DFT results

At the PBEsol level, TaIr8 (I4/mmm) shows a density of states within about 0.2 eV of the Fermi energy of 0.863 states/eV per atom. At the optB88-vdW level, IrCoCu2Al6 (P-3m1, No. 164) (P-3m1 order with 33% unlike pairs) shows a calculated Eg of 0.00 eV. At the evGW0@r²SCAN level, CdHgZn4S6 (P3m1, No. 156) shows a calculated minimum vertical band gap of 1.900 eV. At the MACE-MPA-0 (machine-learned potential) level, K2BaIrO4 (I-4m2, No. 119) (+2% biaxial strain in the (001) plane) shows a strain energy of 5.819 meV atom⁻¹ and an average of the two in-plane principal stresses (tension taken as positive) of 2.467 GPa. According to LAK, AgAuSrO2 (C2/c, No. 15) has a calculated Eg of 2.04 eV. At the r2SCAN level, CoAgInSb (P2/m, No. 10) shows a density of states within about 0.2 eV of the Fermi energy of 0.541 states/eV per atom. According to MACE-MPA-0 (machine-learned potential), Ti2Ag (I4/mmm, No. 139) (-1.5% uniaxial strain along [001]) has a strain energy of 0.998 meV atom⁻¹ and a longitudinal stress in uniaxial tension (+) or compression (−) of -1.223 GPa. According to EAM (force field), Ti3Ni13 (P-6m2, No. 187) has a K0 of 148 GPa. At the PET-OMat-S (machine-learned potential) level, CoPt3 (Pm-3m) (-1% uniaxial strain along [001]) shows a strain energy of 0.710 meV atom⁻¹ and a longitudinal stress in uniaxial tension (+) or compression (−) of -1.551 GPa. According to r²SCAN+D3(BJ), C4H10NO5Re (Pca21) (at 1 GPa) (remark: doubtful) has an electron effective mass m* of 8.14 m_0. At the rev-vdW-DF2 level, tungsten diselenide (P-6m2, No. 187) (+3% biaxial strain in the (0001) plane, other dimensions held) shows an electron effective mass m* of 0.47 m_0. According to HSE06, cadmium metastannate (R-3c, No. 167) (+2% biaxial strain in the (0001) plane, other dimensions held) has an energy at which optical absorption first reaches 10 per micrometre of 3.515 eV, an optical reflectance for 589 nm light of 13.02 %, an index of refraction n for 589 nm light of 2.129, an extinction coefficient κ (λ = 589 nm) of 0.001, an index of refraction n for 193 nm light of 2.247 and an extinction coefficient κ (λ = 193 nm) of 0.548.